Simulation summary

When a neutral C-site vacancy (v_C) (next to 3 Nb and 3 V) in Nb4VC2N3 in P3m1 (supercell of 40 atoms) is calculated with r²SCAN, the density of states within about 0.4 eV of the Fermi level is 0.438 states/eV per atom. When a Pt-for-Ni substitution (Pt_Ni) in intermetallic Mg5Ni in P-62m (on 1 of 6 sublattice sites) is calculated with MN12-L, the density of states within about 0.4 eV of the Fermi level is 0.424 states/eV per atom.